Calculated properties

crystal  system  theory  remark  result
Mo–O bond cleavage in MoO2(OH)-OMoO2OH (MoO3 cluster model) by HF2⁻ and NH4⁺ in aqueous solution  pathway with the new ligand coordinating to the metal first, 3 additional explicit waters, preformed etchant complex at 1 mol/L  ωB97M-V/SMD//B3LYP-D4  this method missed its lab check; a lower path may exist; the metal has fewer neighbors than in many solids, so may react far more easily than its film; the metal may hold too few waters; ωB97M-V's barriers on metals are below measured ones; forms with a further bridge, which can be much lower, were left out  ΔG‡(25 °C, largest rise from reactants or any earlier minimum) 42.2 kJ mol⁻¹; decadic logarithm of the Eyring–Polanyi rate per bond in s⁻¹ at 25 °C with the pre-formed etchant complex at 1 mol dm⁻³ 5.4
silicon nitride wet-etch step in which water, aided by HF, cleaves the Si-N bond of the model cluster Si(NH2)2(OH)-NHSiH3 in aqueous solution  3 additional explicit water molecules, 1 M etchant, associative mechanism  PBE0-D3(BJ)/SMD//B3LYP-D4  this method missed its lab check; probably overstates the barrier, as another protonated group would leave first; ωB97M-V's Si-N barriers are far below those from measured etch rates  maximum Gibbs energy rise from the reactants or any on- or off-path minimum to a later transition state at 25 °C 61.8 kJ mol⁻¹; log10 of the Eyring rate constant per bond (s⁻¹) at 25 °C and 1 M etchant 2.0
Si-Ge bond breaking by H2O, with assistance from NH3, in the water-solvated Si(GeH3)2(OH)-GeH3 cluster model of SiGe  1 M etchant, 3 more waters treated explicitly, associative channel, distinct from the lowest-lying path found  PBE0-D3(BJ)/SMD//B3LYP-D4  this method missed its lab check; ωB97M-V's barriers for Ge and SiGe are far above those from measured etch rates  ΔG‡(25 °C, largest rise from reactants or any earlier minimum) 54.1 kJ mol⁻¹
rupture of the silicon–carbon bond of the low-k organosilicate model compound Si(OH)F2-CH3 by the combined action of HF and H3O⁺ in an aqueous medium  3 additional explicit water molecules, 1 M preassociated etchant, alternative associative pathway, not the lowest path found  ωB97M-V/SMD//B3LYP-D4  this method missed its lab check  ΔG‡(25 °C, largest rise from reactants or any earlier minimum) 152.4 kJ mol⁻¹
Ge–Si oxidation by ClO⁻(aq) in SiGe modeled as the GeH2(OH)-SiH3 cluster  3 additional explicit water molecules, 1 M etchant, stepwise oxidation, alternative to the lowest pathway found  r2SCAN-D4/SMD//B3LYP-D4  this method missed its lab check; only the oxidant's O transfer was searched, and its Cl transfer may be much faster; ωB97M-V's barriers for Ge and SiGe are far above those from measured etch rates  ΔG‡(25 °C, largest rise from reactants or any earlier minimum) 35.2 kJ mol⁻¹
the aqueous cleavage of the Hf-O bond of Hf(OH)3-OHf(OH)3 (a cluster model of HfO2) by F⁻  4 further explicit waters, etchant at 1 mol/L, a path on which the metal first binds the new group  PBE0-D3(BJ)/SMD//B3LYP-D4  this method missed its lab check; the metal has fewer neighbors than in many solids, so may react far more easily than its film; the metal may hold too few waters; ωB97M-V's barriers on metals are below measured ones; forms with a further bridge, which can be much lower, were left out  ΔG‡(25 °C, largest rise from reactants or any earlier minimum) 56.9 kJ mol⁻¹; log10 of the Eyring rate constant per bond (s⁻¹) at 25 °C and 1 M etchant 2.8
Zr-O bond breaking by HCl(aq) in ZrO2 modeled as a Zr(OH)2F-OZr(OH)3 cluster  pathway with the new ligand coordinating to the metal first, 3 additional explicit waters, preformed etchant complex at 1 mol/L  LC-ωPBE-D3(BJ)/SMD//B3LYP-D4  this method missed its lab check; the metal has fewer neighbors than in many solids, so may react far more easily than its film; the metal may hold too few waters; ωB97M-V's barriers on metals are below measured ones; forms with a further bridge, which can be much lower, were left out  maximum Gibbs energy rise from the reactants or any on- or off-path minimum to a later transition state at 25 °C 52.8 kJ mol⁻¹
the aqueous cleavage of the Ge-H bond of Ge(GeH3)(SiH3)2-H (a cluster model of SiGe) by HF2⁻  3 further explicit waters, etchant at 1 mol/L, direct path with no adduct  r2SCAN-D4/SMD//B3LYP-D4  this method missed its lab check; ωB97M-V's barriers for Ge and SiGe are far above those from measured etch rates  ΔG‡(25 °C, largest rise from reactants or any earlier minimum) 125.1 kJ mol⁻¹; log10 of the Eyring rate constant per bond (s⁻¹) at 25 °C and 1 M etchant -9.1
reaction in which HF, acting with the H3O⁺ cation, splits the In–O bond of In(OH)2(H2O)–OSi(OH)3 (a cluster model of indium silicate) in water  pathway with the new ligand coordinating to the metal first, 3 additional explicit waters, preformed etchant complex at 1 mol/L  LC-ωPBE-D3(BJ)/SMD//B3LYP-D4  this method missed its lab check; the metal has fewer neighbors than in many solids, so may react far more easily than its film; the metal may hold too few waters; ωB97M-V's barriers on metals are below measured ones; forms with a further bridge, which can be much lower, were left out  ΔG‡(25 °C, largest rise from reactants or any earlier minimum) 44.6 kJ mol⁻¹; decadic logarithm of the Eyring–Polanyi rate per bond in s⁻¹ at 25 °C with the pre-formed etchant complex at 1 mol dm⁻³ 5.0
the aqueous cleavage of the Si-N bond of SiF3-N(SiH3)2 (a cluster model of silicon nitride) by OH⁻  6 further explicit waters, etchant at 1 mol/L, associative path  ωB97M-V/SMD//B3LYP-D4  this method missed its lab check; ωB97M-V's Si-N barriers are far below those from measured etch rates  ΔG‡(25 °C, largest rise from reactants or any earlier minimum) 80.7 kJ mol⁻¹; log10 of the Eyring rate constant per bond (s⁻¹) at 25 °C and 1 M etchant -1.3
combined attack of H3PO4(aq) and H3O⁺(aq) that cleaves the Si–N bond in silicon nitride modeled as the cluster Si(NH2)3-NH2  3 additional explicit water molecules, 1 M preassociated etchant, alternative associative pathway, not the lowest path found  PBE0-D3(BJ)/SMD//B3LYP-D4  this method missed its lab check; ωB97M-V's Si-N barriers are far below those from measured etch rates  ΔG‡(25 °C, largest rise from reactants or any earlier minimum) 70.9 kJ mol⁻¹
the aqueous cleavage of the Si-O bond of Si(OH)2-O in the ring Si(OH)2O(SiH2O)3 (a cluster model of SiO2) by HF with H3PO4  3 further explicit waters, etchant at 1 mol/L, its parts already together, associative path  r2SCAN-D4/SMD//B3LYP-D4  this method missed its lab check  ΔG‡(25 °C, largest rise from reactants or any earlier minimum) 50.8 kJ mol⁻¹; decadic logarithm of the Eyring–Polanyi rate per bond in s⁻¹ at 25 °C with the pre-formed etchant complex at 1 mol dm⁻³ 3.9
the aqueous cleavage of the Si-Ge bond of SiH2(GeH3)-GeH3 (a cluster model of SiGe) by HF  6 further explicit waters, etchant at 1 mol/L, associative path  ωB97M-V/C-PCM//B3LYP-D4  this method missed its lab check; rough, as its top isn't a saddle; ωB97M-V's barriers for Ge and SiGe are far above those from measured etch rates  ΔG‡(25 °C, largest rise from reactants or any earlier minimum) 103.1 kJ mol⁻¹; log10 of the Eyring rate constant per bond (s⁻¹) at 25 °C and 1 M etchant -5.3
the aqueous cleavage of the B-O bond of B(OH)2-OSi(OH)3 (a cluster model of borosilicate glass) by water  no further explicit waters, etchant at 1 mol/L, direct path with no adduct  ωB97M-V/SMD//B3LYP-D4  this method missed its lab check  ΔG‡(25 °C, largest rise from reactants or any earlier minimum) 140.3 kJ mol⁻¹; log10 of the Eyring rate constant per bond (s⁻¹) in pure water at 25 °C -11.8
aqueous oxidation of the Si-As bond of SiH2(OH)-AsH2 (a cluster model of arsenic-doped silicon) by ClO⁻  3 additional explicit water molecules, 1 M etchant, stepwise oxidation, alternative to the lowest pathway found  r2SCAN-D4/SMD//B3LYP-D4  this method missed its lab check; only the oxidant's O transfer was searched, and its Cl transfer may be much faster  ΔG‡(25 °C, largest rise from reactants or any earlier minimum) 35.9 kJ mol⁻¹
aqueous cleavage of the Si-O bond of Si(CH=CH2)(CH3)2-OSiH3 (a cluster model of a silylated oxide or low-k film) by water (helped by H3PO4)  explicit solvation by 3 further H2O, 1 mol dm⁻³ etchant, direct mechanism involving no adduct, as an alternative to the lowest route found  r2SCAN-D4/SMD//B3LYP-D4  this method missed its lab check  ΔG‡(25 °C, largest rise from reactants or any earlier minimum) 104.5 kJ mol⁻¹
Hf-N bond-breaking reaction in wet etching of an oxidized hafnium nitride surface (modeled as the cluster Hf(OH)3-NH2) by aqueous HF  explicit solvation by 3 further H2O, 1 mol dm⁻³ etchant, mechanism in which the metal first coordinates the new ligand  DLPNO-CCSD(T)/CBS//B3LYP-D4 plus ωB97M-V/SMD solvation  this method missed its lab check; the metal has fewer neighbors than in many solids, so may react far more easily than its film; the metal may hold too few waters; ωB97M-V's barriers on metals are below measured ones  ΔG‡(25 °C, largest rise from reactants or any earlier minimum) 54.5 kJ mol⁻¹; log10 of the Eyring rate constant per bond (s⁻¹) at 25 °C and 1 M etchant 3.2
the aqueous cleavage of the Y-O bond of YF2(H2O)-OY(OH)2(H2O) (a cluster model of Y2O3) by H2O2 (keeping its O-O bond)  3 further explicit waters, etchant at 1 mol/L, a second alternative to the lowest path found, a path on which the metal first binds the new group  PBE0-D3(BJ)/SMD//B3LYP-D4  this method missed its lab check; the metal has fewer neighbors than in many solids, so may react far more easily than its film; the metal may hold too few waters; ωB97M-V's barriers on metals are below measured ones; forms with a further bridge, which can be much lower, were left out  ΔG‡(25 °C, largest rise from reactants or any earlier minimum) 37.3 kJ mol⁻¹
cleavage of the Si–N bond in the silicon nitride model cluster Si(NH2)(OH)2-NHSiH3 by aqueous HF2⁻ in the presence of NH4⁺  extra explicit H2O: 3, etchant: 1 mol/L, preassociated, mechanism: associative  PBE0-D3(BJ)/SMD//B3LYP-D4  this method missed its lab check; probably overstates the barrier, as another protonated group would leave first; ωB97M-V's Si-N barriers are far below those from measured etch rates  ΔG‡(25 °C, largest rise from reactants or any earlier minimum) 43.1 kJ mol⁻¹; decadic logarithm of the Eyring–Polanyi rate per bond in s⁻¹ at 25 °C with the pre-formed etchant complex at 1 mol dm⁻³ 5.2
aqueous cleavage of the Si-O bond of SiF-O at a corner of the cage Si4O6, whose other corners bear H (a cluster model of SiO2) by F⁻  3 additional explicit water molecules, 1 M etchant, associative mechanism  r2SCAN-D4/SMD//B3LYP-D4  this method missed its lab check  ΔG‡(25 °C, largest rise from reactants or any earlier minimum) 32.8 kJ mol⁻¹; log10 of the Eyring rate constant per bond (s⁻¹) at 25 °C and 1 M etchant 7.1
aqueous Sn(OH)2F-OSn(OH)3 + HF2⁻ reaction (Sn–O cleavage, SnO2 cluster model)  microsolvated by 3 additional H2O, etchant at 1 M, associative route (new group binds the metal first), not the lowest identified  LC-ωPBE-D3(BJ)/SMD//B3LYP-D4  this method missed its lab check; the metal has fewer neighbors than in many solids, so may react far more easily than its film; the metal may hold too few waters; ωB97M-V's barriers on metals are below measured ones; forms with a further bridge, which can be much lower, were left out  ΔG‡(25 °C, largest rise from reactants or any earlier minimum) 81.4 kJ mol⁻¹
the aqueous cleavage of the Si-O bond of Si(OSiH3)F2-OSiH3 (a cluster model of SiO2) by H3PO4  no further explicit waters, etchant at 1 mol/L, an alternative to the lowest path found, associative path  LC-ωPBE-D3(BJ)/SMD//B3LYP-D4  this method missed its lab check  ΔG‡(25 °C, largest rise from reactants or any earlier minimum) 64.7 kJ mol⁻¹
the aqueous cleavage of the Si-O bond of SiF3-OSiH3 (a cluster model of SiO2) by acid hydrolysis with H3O⁺  6 further explicit waters, etchant at 1 mol/L, associative path  LC-ωPBE-D3(BJ)/SMD//B3LYP-D4  this method missed its lab check; rough, as its top isn't a saddle; probably too high, as the hydronium must stay beside the bond  ΔG‡(25 °C, largest rise from reactants or any earlier minimum) 44.8 kJ mol⁻¹; log10 of the Eyring rate constant per bond (s⁻¹) at 25 °C and 1 M etchant 5.0
HF-induced splitting of GeH(OH)2-SiH3 (SiGe model cluster) at its Ge–Si bond with H3O⁺ as co-reactant under aqueous conditions  3 additional explicit water molecules, 1 M preassociated etchant, alternative associative pathway, not the lowest path found  PBE0-D3(BJ)/SMD//B3LYP-D4  this method missed its lab check; ωB97M-V's barriers for Ge and SiGe are far above those from measured etch rates  ΔG‡(25 °C, largest rise from reactants or any earlier minimum) 178.4 kJ mol⁻¹
the aqueous oxidation of the Si-H bond of Si(OH)-H on an edge of a ten-atom cage cut from silicon and capped with H, as on a (100) face (a cluster model of silicon) by H2O2 with HF  3 further explicit waters, etchant at 1 mol/L, its parts already together, multistep oxidation  LC-ωPBE-D3(BJ)/SMD//B3LYP-D4  this method missed its lab check  ΔG‡(25 °C, largest rise from reactants or any earlier minimum) 115.4 kJ mol⁻¹; decadic logarithm of the Eyring–Polanyi rate per bond in s⁻¹ at 25 °C with the pre-formed etchant complex at 1 mol dm⁻³ -7.4
the aqueous cleavage of the In-O bond of [In(OH)3-OSi(OH)3]⁻ (a cluster model of a silicate of In) by H3PO4  3 further explicit waters, etchant at 1 mol/L, an alternative to the lowest path found, a path on which the metal first binds the new group  LC-ωPBE-D3(BJ)/SMD//B3LYP-D4  this method missed its lab check; a structure keeps a stray imaginary mode; the metal has fewer neighbors than in many solids, so may react far more easily than its film; the metal may hold too few waters; ωB97M-V's barriers on metals are below measured ones; forms with a further bridge, which can be much lower, were left out  ΔG‡(25 °C, largest rise from reactants or any earlier minimum) 47.3 kJ mol⁻¹
the aqueous cleavage of the Si-H bond of Si(SiH3)F2-H (a cluster model of silicon) by F⁻ with NH4⁺  3 further explicit waters, etchant at 1 mol/L, its parts already together, associative path  ωB97M-V/C-PCM//B3LYP-D4  this method missed its lab check  maximum Gibbs energy rise from the reactants or any on- or off-path minimum to a later transition state at 25 °C 93.4 kJ mol⁻¹; decadic logarithm of the Eyring–Polanyi rate per bond in s⁻¹ at 25 °C with the pre-formed etchant complex at 1 mol dm⁻³ -3.6
aqueous cleavage of the Si-N bond of Si(OPO(OH)2)(OH)2-NHSiH3 (a cluster model of nitride in phosphoric acid) by water (helped by NH3)  1 M etchant, 3 more waters treated explicitly, associative channel, distinct from the lowest-lying path found  ωB97M-V/SMD//B3LYP-D4  this method missed its lab check; ωB97M-V's Si-N barriers are far below those from measured etch rates  ΔG‡(25 °C, largest rise from reactants or any earlier minimum) 58.8 kJ mol⁻¹
Si–C bond cleavage by HF in the low-k organosilicate cluster model Si(CH3)(OH)2-CH3 in aqueous solution  3 extra explicit water molecules, etchant 1 M, non-lowest alternative pathway, dissociative route  r2SCAN-D4/SMD//B3LYP-D4  this method missed its lab check; rough, as a constrained structure stands in for a saddle  ΔG‡(25 °C, largest rise from reactants or any earlier minimum) 146.4 kJ mol⁻¹
the aqueous cleavage of the Si-N bond of SiF3-N(CH3)2 (a cluster model of SiCN) by HF  3 further explicit waters, etchant at 1 mol/L, associative path  PBE0-D3(BJ)/SMD//B3LYP-D4  this method missed its lab check; rough, as its top isn't a saddle; ωB97M-V's Si-N barriers are far below those from measured etch rates  ΔG‡(25 °C, largest rise from reactants or any earlier minimum) 55.6 kJ mol⁻¹; log10 of the Eyring rate constant per bond (s⁻¹) at 25 °C and 1 M etchant 3.0
OH⁻-mediated Si–N bond breaking in the Si(NH2)2(OH)-NHSiH3 cluster model of silicon nitride in water  1 M etchant, 2 more waters treated explicitly, associative channel, distinct from the lowest-lying path found  LC-ωPBE-D3(BJ)/SMD//B3LYP-D4  this method missed its lab check; ωB97M-V's Si-N barriers are far below those from measured etch rates  ΔG‡(25 °C, largest rise from reactants or any earlier minimum) 65.4 kJ mol⁻¹
the aqueous cleavage of the Ti-N bond of Ti(OOH)(OH)2-NHTi(OH)3 (a cluster model of titanium nitride in peroxide) by HF  3 further explicit waters, etchant at 1 mol/L, a path on which the metal first binds the new group  LC-ωPBE-D3(BJ)/SMD//B3LYP-D4  this method missed its lab check; the metal has fewer neighbors than in many solids, so may react far more easily than its film; the metal may hold too few waters; ωB97M-V's barriers on metals are below measured ones; forms with a further bridge, which can be much lower, were left out  ΔG‡(25 °C, largest rise from reactants or any earlier minimum) 26.6 kJ mol⁻¹; log10 of the Eyring rate constant per bond (s⁻¹) at 25 °C and 1 M etchant 8.1